Simulation summary

| Formula | Symmetry | Theory | Remark | λ (r2SCAN, electron doping of 0.05 e/atom) | ω_log (r2SCAN, electron doping of 0.05 e/atom) [meV] | Superconducting Tc from an anisotropic r2SCAN calculation with 0.05 extra electrons/atom [K] | Superconducting critical temperature Tc with 0.05 added electrons per atom in r2SCAN [K] |
|---|---|---|---|---|---|---|---|
| Bi4GeTe7 | P-3m1 | r²SCAN | the doped crystal may be unstable | 0.62 | 6.7 | 2.2 | 1.8 |
| CaSnO₃ (calcium metastannate) | Pnma | r²SCAN | - | 0.449 | 36.0 | 2.7 | 2.7 |